{"compound": "Sn3TlN", "space_group": "Pm-3m", "method": "DFT-HSE06", "calculated band gap Eg [eV]": 0.0}
{"compound": "Al2InN3", "space_group": "Cc", "system": "-0.75% (001) biaxial strain", "method": "TASK", "calculated band gap Eg [eV]": 3.2}
{"compound": "RuCoCl6", "system": "sheet", "method": "RPBE", "calculated band gap Eg [eV]": 0.0}
{"compound": "TiSiC2", "space_group": "P63mc", "system": "-2% biaxial strain in the (0001) plane", "method": "GW (G0W0@PBEsol)", "calculated band gap Eg [eV]": 1.2}
{"compound": "NaNdO2", "space_group": "I41/amd", "method": "PBEsol+U", "remark": "not the ground state; doubtful: the cell isn't fully relaxed", "calculated band gap Eg [eV]": 0.0}
{"compound": "Al2GaInN4", "space_group": "I-4", "method": "GW (G0W0@PBE)", "calculated band gap Eg [eV]": 3.5}
{"compound": "GeSc2Te4", "space_group": "I-4m2", "method": "PBE0", "calculated band gap Eg [eV]": 1.4}
{"compound": "HfNF", "space_group": "F-43m", "system": "-3.6% strain applied along the [111] axis", "method": "DFT (LDA)", "calculated band gap Eg [eV]": 3.9}
{"compound": "InBN2", "space_group": "Pmm2", "method": "HSE06@PBE", "calculated band gap Eg [eV]": 1.3}
{"compound": "Mg2STe", "space_group": "P3m1", "system": "(11-20) biaxial strain, ε∥ = +2.4%, ε⊥ = 0", "method": "GW (G0W0@PBE)", "calculated band gap Eg [eV]": 2.5}
{"compound": "Al2PCl", "space_group": "P3m1", "method": "DFT-PBEsol", "calculated band gap Eg [eV]": 0.5}
{"compound": "Ta2NbCrN4", "space_group": "P3m1", "method": "DFT-PBEsol", "remark": "doubtful", "calculated band gap Eg [eV]": 0.0}
{"compound": "SnMg2GeO6", "space_group": "R3", "system": "+1% strain applied along the [11-20] axis", "method": "HSE06@PBE", "calculated band gap Eg [eV]": 4.6}
{"compound": "InGa3P4", "space_group": "Cm", "system": "+3.6% biaxial strain in the (100) plane", "method": "LDA (VWN)", "calculated band gap Eg [eV]": 0.5}
{"compound": "Sn8AuSb", "space_group": "C222", "system": "(010) biaxial strain, ε∥ = +1.5%, ε⊥ = 0", "method": "DFT-PBEsol", "calculated band gap Eg [eV]": 0.0}
{"compound": "CuPt-ordered GaInAs2", "method": "PBEsol0", "calculated band gap Eg [eV]": 1.0, "experiment": "Ga0.5In0.5As (alloy): band gap = 0.8 eV (polycrystal, 100 K, direct, n = 5e16 to 2.5e18 cm-3, photoconductivity)"}